Computed values

BEEF-vdW gives AlInNi$_6$ (space group P4/mmm) an average DOS within approximately ±0.4 eV of the Fermi level of 0.956 states/eV per atom, a DOS spin polarization near E$_F$ of -28.54 % and a largest atomic spin magnetic moment of 0.334 μB.
GGA-PBEsol predicts that Ni$_2$Co$_5$Fe$_7$ (space group P4/mmm) has an average DOS within approximately ±0.4 eV of the Fermi level of 1.026 states/eV per atom, a DOS spin polarization near E$_F$ of -70.71 % and a largest atomic spin magnetic moment of 2.766 μB.
HSE predicts that ZnRuCa (space group C2/m) has an average DOS within approximately ±0.4 eV of the Fermi level of 0.442 states/eV per atom.
optB86b-vdW+SOC gives an iron atom occupying a copper lattice site in Al$_4$CuTi (space group I4/mmm) (1 out of 4) an average DOS within approximately ±0.4 eV of the Fermi level of 0.826 states/eV per atom, a total magnetic moment per cell of 0.555 μB, a largest atomic spin magnetic moment of 0.601 μB and a largest orbital moment magnitude on any atom of 0.065 μB.